tetragonal Rb2WBr2I4 in No. 139
functional: PBEsol
remark: without LO-TO splitting
highest zone-center phonon frequency: 215 cm-1

rhombohedral lanthanum thallium sulfide LaTlS2 in No. 166
functional: optB88-vdW
remark: without LO-TO splitting
highest zone-center phonon frequency: 240 cm-1

tetragonal aluminum gallium phosphide Al4GaP5 in No. 82
functional: PET-MAD-S 1.6 (machine-learned potential)
remark: without LO-TO splitting
highest zone-center phonon frequency: 433 cm-1

rhombohedral Ga7Sb3As4 in No. 160
functional: MACE-MPA-0 (machine-learned potential)
remark: without LO-TO splitting
highest zone-center phonon frequency: 240 cm-1